First-principles data

- BaPdGe3 (I4mm): r2SCAN meta-GGA theoretical density 7.03 g/cm³, energy relative to competing phases -39 meV/atom, cohesive energy Ec 4.14 eV/atom, density of states at the Fermi energy 0.35 per eV per atom
- Ba2CePtO6 (Fm-3m): r2SCAN meta-GGA theoretical density 7.81 g/cm³, energy relative to competing phases -56 meV/atom, cohesive energy Ec 5.72 eV/atom